low-density amorphous structure of InGaZnO4 at 5.24 grams per cubic centimetre, O atom (of those within 4 Å) whose 1s level changes most at an O vacancy (charge 0); LAK ΔSCF on r2SCAN geometries (remark: not checked against measurements; a learned potential made the glass; some sites aren't minima in HSE06; some sites include a lasting rearrangement of the glass); core-level O 1s binding-energy shift (relative to its element's mean in the defect-free film, mean over the 8 sites where it's bonded to 1 In, 1 Ga and 1 Zn) -0.37 eV
amorphous HfO2 sandwiched between TiN(001) electrodes, O atom (bonded to 3 Hf at 2.04 to 2.28 Å; 3.4 Å from the defect's centre; 5.2 Å into the amorphous HfO2 from the electrode's outer plane) at N on O's site (2.4 Å into the amorphous HfO2 from the electrode's outer plane) in a stack; PBEsol ΔSCF on r2SCAN geometries (remark: atoms' shifts narrowly missed their lab check; one small model of the interface; the stack has a lower, rebuilt form; includes a wider rearrangement of the stack; the shift's zero is unsure by a few tenths of an eV); core-level O 1s binding-energy shift (relative to the mean line 3 to 5.5 Å from the metal in the amorphous HfO2 without the defect) -0.14 eV; initial-state part of the O 1s shift (relative to the mean line 3 to 5.5 Å from the metal in the amorphous HfO2 without the defect) -0.23 eV; final-state (screening) part of the O 1s shift (relative to the mean line 3 to 5.5 Å from the metal in the amorphous HfO2 without the defect) 0.09 eV
TiN(001)/monoclinic ZrO2(010)/TiN(001) capacitor with excess oxygen (5.5 atoms/nm²), O atom (bonded to 2 Zr at 1.98 to 2.39 Å and 1 Ti at 1.99 Å; 2.7 Å from the defect's centre; 2.1 Å into the monoclinic ZrO2(010) from the electrode's outer plane) at Cl on N's site (in the electrode's outer plane) in a stack; r2SCAN ΔSCF (remark: atoms' shifts narrowly missed their lab check; one small model of the interface; the shift's zero is unsure by a few tenths of an eV); core-level O 1s binding-energy shift (relative to the mean line 3 to 5.5 Å from the metal in the monoclinic ZrO2(010) without the defect) -0.77 eV
hydroxylated hexagonal La2O3(0001), with 10.0 OH per nm², surface O atom (bonded to 2 La, and to Zr of the adsorbate; 0.1 Å below the adsorbate-free surface's top heavy atom) beside the adsorbed product of the step O-H* + O-Zr(C5H5)(NMe2)2* → (O)2Zr(C5H5)(NMe2)* + HNMe2 (earlier: ZrCp(NMe2)3 binds at O-H and loses NMe2 as HNMe2), coverage 0.83 per nm²; HSE06 ΔSCF on r2SCAN+rVV10 geometries (remark: its lab check passed, but had no case like this; one of several forms of this termination; the surface is metastable, as it has a lower form; the substrate's O line converged slowly; the product may have lower forms; a little less sure, as it converged slowly); core-level O 1s binding-energy shift (relative to the substrate's own line) 0.37 eV
amorphous GaZnO_x (Ga/Zn = 1/1), O atom (of a hydroxyl; neighbours Ga at 1.98 Å (which has 5 O), Zn at 2.08 Å (5 O), Zn at 2.25 Å (5 O); H at 0.983 Å; 0.98 Å from the defect) at interstitial H (charge +1; as a hydroxyl; nearest metals Zn at 2.5 Å, Ga at 2.5 Å, Zn at 2.5 Å, Zn at 2.6 Å and Ga at 2.8 Å); HSE06 ΔSCF on r2SCAN geometries (remark: a learned potential made the glass; includes a lasting rearrangement of the glass; without the cell's charged background, about 0.2 eV higher per unit of positive charge); core-level O 1s binding-energy shift (relative to its element's mean in the defect-free film) 1.44 eV
non-crystalline In–Ga–Zn oxide with [In]:[Ga]:[Zn] = 3:1:1, O atom (neighbours Ga at 1.83 Å (which has 4 O), Zn at 1.96 Å (3 O), In at 2.09 Å (5 O); 2.73 Å from the defect) at interstitial H (charge -1; as H on metal; nearest metals Zn at 1.6 Å, In at 1.9 Å, In at 3.0 Å, In at 3.4 Å and In at 3.5 Å); HSE06 ΔSCF on r2SCAN geometries (remark: not checked against measurements; a learned potential made the glass; usually not the lowest form at this charge; without the cell's charged background, about 0.2 eV higher per unit of positive charge); core-level O 1s binding-energy shift (relative to its element's mean in the defect-free film) -0.33 eV
amorphous HfO2 on amorphous Al2O3, O atom (bonded to 3 Al at 1.78 to 2.01 Å and 1 Hf at 2.66 Å; 2.4 Å from the defect's centre; 1.5 Å into the amorphous Al2O3 from the interface) at an O vacancy (charge 0; 0.3 Å into the amorphous Al2O3 from the interface) in a stack; PBEsol ΔSCF on HSE06 geometries (remark: atoms' shifts narrowly missed their lab check; one small model of the interface); core-level O 1s binding-energy shift (relative to the mean line inside the amorphous Al2O3 without the defect) 0.22 eV; initial-state part of the O 1s shift (relative to the mean line inside the amorphous Al2O3 without the defect) 0.59 eV; final-state (screening) part of the O 1s shift (relative to the mean line inside the amorphous Al2O3 without the defect) -0.37 eV
clean (0001) surface of β-Si3N4, O atom (bonded to H and C; donating an H bond to N) of intact adsorbed HCOOH, coverage 0.67 × 10¹⁴ cm⁻²; HSE06 ΔSCF on r2SCAN+rVV10 geometries (remark: not checked against measurements; the surface is metastable, as it has a lower form; at best metastable, as a reacted form is lower); core-level O 1s binding-energy shift (relative to O bonded to H and C in gaseous HCOOH) -2.79 eV
amorphous InGaO_x (In/Ga = 3/1), O atom (of a hydroxyl; neighbours In at 2.24 Å (which has 6 O), In at 2.28 Å (5 O), In at 2.33 Å (6 O); H at 1.004 Å; 1.0 Å from the defect) at interstitial H (charge +1; as a hydroxyl; nearest metals In at 2.6 Å, In at 2.6 Å, In at 2.6 Å, In at 2.8 Å and In at 3.2 Å); r2SCAN ΔSCF (remark: a learned potential made the glass; includes a lasting rearrangement of the glass; without the cell's charged background, about 0.2 eV higher per unit of positive charge); core-level O 1s binding-energy shift (relative to its element's mean in the defect-free film) 0.94 eV
clean (001)-oriented monoclinic HfO2 surface, O atom (bonded to O, and to 2 Hf of the surface) of intact adsorbed O3, coverage 0.95 × 10¹⁴ cm⁻²; HSE06 ΔSCF on r2SCAN+rVV10 geometries (remark: not checked against measurements; the surface is metastable, as it has a lower form; at best metastable, as a reacted form is lower; a bond of the surface opens; less sure, as electrons probably drifted into a level that the hole pulls down); core-level O 1s binding-energy shift (relative to O bonded to O in gaseous O3) -4.13 eV
amorphous-phase In2O3, O atom (neighbours In at 2.16 Å (which has 5 O), In at 2.19 Å (5 O), In at 2.24 Å (5 O); 2.52 Å from the defect) at an O vacancy with one H 3.3 Å away (charge -1; as H on metal; the missing O was bonded to 3 In; the metals nearest to the vacant site are In at 1.4 Å, In at 1.9 Å, In at 2.3 Å, In at 3.1 Å and In at 3.8 Å); HSE06 ΔSCF on r2SCAN geometries (remark: not checked against measurements; a learned potential made the glass; metals trap two of the electrons, and in HSE06 such forms are almost never as stable as charge +1; without the cell's charged background, about 0.2 eV higher per unit of positive charge); core-level O 1s binding-energy shift (relative to its element's mean in the defect-free film) -1.25 eV
amorphous ZrO2/amorphous Al2O3 heterostructure, O atom (bonded to 3 Al at 1.72 to 1.82 Å; 2.3 Å from the defect's centre; 2.6 Å into the amorphous Al2O3 from the interface) at an O vacancy (charge 0; 4.2 Å into the amorphous Al2O3 from the interface) in a stack; PBEsol ΔSCF on HSE06 geometries (remark: atoms' shifts narrowly missed their lab check; one small model of the interface; includes this model's interface dipole); core-level O 1s binding-energy shift (relative to the mean line inside the amorphous ZrO2 without the defect) 0.99 eV; initial-state part of the O 1s shift (relative to the mean line inside the amorphous ZrO2 without the defect) -0.07 eV; final-state (screening) part of the O 1s shift (relative to the mean line inside the amorphous ZrO2 without the defect) 1.06 eV
amorphous InZnO_x (In/Zn = 1/1), O atom (neighbours In at 2.03 Å (which has 5 O), In at 2.07 Å (6 O), In at 2.14 Å (6 O); 3.11 Å from the defect) at an O vacancy with one H 4.2 Å away (charge +1; as H on metal; the missing O was bonded to 3 In and 1 Zn; the metals nearest to the vacant site are In at 2.0 Å, In at 2.3 Å, In at 2.5 Å, Zn at 2.6 Å and Zn at 2.6 Å); r2SCAN ΔSCF (remark: not checked against measurements; a learned potential made the glass; without the cell's charged background, about 0.2 eV higher per unit of positive charge); core-level O 1s binding-energy shift (relative to its element's mean in the defect-free film) -0.30 eV
amorphous In-Zn oxide (In:Zn = 5:1), O atom (neighbours Zn at 1.92 Å (which has 4 O), In at 2.04 Å (4 O), In at 2.04 Å (5 O); 2.53 Å from the defect) at interstitial H (charge -1; as H on metal; nearest metals In at 1.9 Å, In at 2.0 Å, In at 2.9 Å, Zn at 3.1 Å and Zn at 3.4 Å); r2SCAN ΔSCF (remark: not checked against measurements; a learned potential made the glass; usually not the lowest form at this charge; without the cell's charged background, about 0.2 eV higher per unit of positive charge); core-level O 1s binding-energy shift (relative to its element's mean in the defect-free film) -0.50 eV
amorphous SiO2/amorphous InGaZnO4 heterostructure, O atom (bonded to 1 O at 1.45 Å and 2 Ga at 2.00 to 2.15 Å; 3.5 Å from the defect's centre; 5.2 Å into the amorphous InGaZnO4 from the interface) at a Ga vacancy with added 2 H (charge +1; 2.1 Å into the amorphous InGaZnO4 from the interface) in a stack; HSE06 ΔSCF (remark: atoms' shifts narrowly missed their lab check; one small model of the interface; includes a wider rearrangement of the stack; an unsure alignment; atoms move off their sites); core-level O 1s binding-energy shift (relative to the mean line inside the amorphous InGaZnO4 without the defect) 2.93 eV
amorphous InGaO_x (In/Ga = 1/1), O atom (neighbours Ga at 1.83 Å (which has 4 O), In at 2.06 Å (5 O), In at 2.26 Å (5 O); 3.36 Å from the defect) at an O vacancy with one H 3.7 Å away (charge -1; as H on metal; the missing O was bonded to 1 In and 2 Ga; the metals nearest to the vacant site are In at 1.5 Å, In at 2.0 Å, In at 2.4 Å, In at 3.3 Å and Ga at 3.3 Å); HSE06 ΔSCF on r2SCAN geometries (remark: not checked against measurements; a learned potential made the glass; it may ionize in a larger cell; metals trap two of the electrons, and in HSE06 such forms are almost never as stable as charge +1; without the cell's charged background, about 0.2 eV higher per unit of positive charge); core-level O 1s binding-energy shift (relative to its element's mean in the defect-free film) -0.37 eV
interface model of monoclinic HfO2(001) on a-SiO2, O atom (bonded to 1 Si at 1.58 Å and 1 Hf at 2.01 Å with an angle of 117°; 3.4 Å from the defect's centre; 0.3 Å into the amorphous SiO2 from the interface) at an O vacancy with 2 Al in place of 2 Hf beside it (charge +2; 1.2 Å into the monoclinic HfO2 from the interface) in a stack; PBEsol ΔSCF on HSE06 geometries (remark: atoms' shifts narrowly missed their lab check; one small model of the interface; atoms move off their sites); core-level O 1s binding-energy shift (relative to the same atom without the defect) -0.09 eV; initial-state part of the O 1s shift (relative to the same atom without the defect) -0.18 eV; final-state (screening) part of the O 1s shift (relative to the same atom without the defect) 0.09 eV
amorphous In-Ga-Zn oxide (In:Ga:Zn = 1:2:1), hydroxyl's O at an O vacancy holding two H (charge +2); LAK ΔSCF on r2SCAN geometries (remark: a learned potential made the glass; without the cell's charged background, about 0.2 eV higher per unit of positive charge; some sites include a lasting rearrangement of the glass); core-level O 1s binding-energy shift (relative to its element's mean in the defect-free film, mean over 8 sites) 1.60 eV; core-level O 1s binding-energy shift (relative to its element's mean in the defect-free film, lowest of 8 sites) 0.98 eV; core-level O 1s binding-energy shift (relative to its element's mean in the defect-free film, highest of 8 sites) 2.23 eV
non-crystalline In–Ga–Zn oxide with [In]:[Ga]:[Zn] = 3:2:1, O atom (of a hydroxyl; neighbours Ga at 1.92 Å (which has 5 O), In at 2.21 Å (6 O); H at 0.968 Å; 0.97 Å from the defect) at interstitial H (charge -1; as a hydroxyl; nearest metals Ga at 2.4 Å, In at 2.8 Å, Zn at 2.9 Å, Zn at 3.0 Å and Ga at 3.6 Å); r2SCAN ΔSCF (remark: a learned potential made the glass; it may ionize in a larger cell; metals trap two of the electrons, and in HSE06 such forms are almost never as stable as charge +1; includes a lasting rearrangement of the glass; without the cell's charged background, about 0.2 eV higher per unit of positive charge); core-level O 1s binding-energy shift (relative to its element's mean in the defect-free film) 1.62 eV
hydroxylated (010) surface of β-Ga2O3 with OH densities of 5.8 nm⁻² (terminal) and 5.8 nm⁻² (bridging), O atom (in CHO2; bonded to C, and to Ga of the surface; one of 2 alike) of the adsorbed product of the step OH* + HCOOH → O2CH* + H2O, coverage 0.73 × 10¹⁴ cm⁻²; r2SCAN ΔSCF on r2SCAN+rVV10 geometries (remark: not checked against measurements; the product may have lower forms); core-level O 1s binding-energy shift (relative to O bonded to C in gaseous HCOOH) -1.57 eV; initial-state part of the O 1s shift (relative to O bonded to C in gaseous HCOOH) 0.32 eV; final-state (screening) part of the O 1s shift (relative to O bonded to C in gaseous HCOOH) -1.89 eV
amorphous InGaO_x (In/Ga = 1/5), O atom (neighbours Ga at 1.89 Å (which has 5 O), Ga at 1.91 Å (4 O), In at 2.20 Å (5 O); 2.2 Å from the defect) at an O vacancy holding one H (charge +1; as H on metal; the missing O was bonded to 3 Ga; nearest metals Ga at 1.9 Å, Ga at 2.1 Å, Ga at 2.4 Å, Ga at 3.4 Å and Ga at 3.6 Å); HSE06 ΔSCF on r2SCAN geometries (remark: not checked against measurements; a learned potential made the glass; includes a lasting rearrangement of the glass; without the cell's charged background, about 0.2 eV higher per unit of positive charge); core-level O 1s binding-energy shift (relative to its element's mean in the defect-free film) 0.22 eV
amorphous HfO2/amorphous InGaZn4O7 heterostructure, O atom (bonded to 1 Ga at 1.86 Å, 2 Zn at 1.99 to 2.11 Å and 1 Hf at 2.31 Å; 2.9 Å from the defect's centre; 0.8 Å into the amorphous InGaZn4O7 from the interface) at an O vacancy with 2 N in place of 2 O beside it (charge +2; 0.8 Å into the amorphous InGaZn4O7 from the interface) in a stack; HSE06 ΔSCF (remark: atoms' shifts narrowly missed their lab check; one small model of the interface; includes a wider rearrangement of the stack; atoms move off their sites); core-level O 1s binding-energy shift (relative to the mean line inside the amorphous InGaZn4O7 without the defect) 0.15 eV
dimerized Ge(100) (2×1) with a monolayer of H, one on each dimer atom, O atom (bonded to 2 Ge of the surface) of reacted RuO4 (split into GeHO3Ru (with GeH from the slab, on Ge) and O (on Ge)), coverage 0.78 × 10¹⁴ cm⁻²; r2SCAN ΔSCF on r2SCAN+rVV10 geometries (remark: not checked against measurements; other products may be lower); core-level O 1s binding-energy shift (relative to O bonded to Ru in gaseous RuO4) -4.96 eV; initial-state part of the O 1s shift (relative to O bonded to Ru in gaseous RuO4) -3.02 eV; final-state (screening) part of the O 1s shift (relative to O bonded to Ru in gaseous RuO4) -1.94 eV
amorphous GaZnO_x (Ga/Zn = 1/2), O atom (of a hydroxyl; neighbours Zn at 2.08 Å (which has 4 O), Zn at 2.21 Å (3 O), Zn at 2.24 Å (5 O); H at 0.969 Å; 0.97 Å from the defect) at interstitial H (charge -1; as a hydroxyl; nearest metals Zn at 2.3 Å, Zn at 2.4 Å, Zn at 2.6 Å, Zn at 2.7 Å and Ga at 3.0 Å); r2SCAN ΔSCF (remark: a learned potential made the glass; metals trap two of the electrons, and in HSE06 such forms are almost never as stable as charge +1; includes a lasting rearrangement of the glass; without the cell's charged background, about 0.2 eV higher per unit of positive charge); core-level O 1s binding-energy shift (relative to its element's mean in the defect-free film) 0.62 eV